Simulation summary

Rb3P (rubidium phosphide) (P6_3/mmc)
functional: PBEsol
elastic constant C33: 30.23 GPa
elastic constant C44: 4.27 GPa
Poisson's ratio ν_H in the Hill approximation: 0.335
polycrystalline P-wave velocity: 2.527 km/s
shear sound speed (polycrystalline): 1.259 km/s
Debye temperature derived from elastic moduli: 123.8 K